First-principles data

Crystal  Case  Functional  Remark  Result
anti-aligned PtSe₂-on-GaSe bilayer in the AbbA CbA registry  stacking sequence read from the bottom up, capital letters denote anions, lattice-matched by strain  optB86b-vdW  not checked against measurements; sensitive to the choice of valence shells  total energy relative to the AbbA BaC-stacked bilayer -8.23 meV per unit cell; vertical distance between the nearest atomic planes of adjacent layers 2.986 Å
AbbA AcB-stacked antiparallel heterobilayer of HfS₂ on GaS  stacking sequence read from the bottom up, capital letters denote anions, lattice-matched by strain  LDA  not checked against measurements  total energy relative to the AbbA BaC-stacked bilayer 44.37 meV per unit cell; vertical distance between the nearest atomic planes of adjacent layers 3.518 Å; potential step (top vacuum minus bottom vacuum) -160.2 mV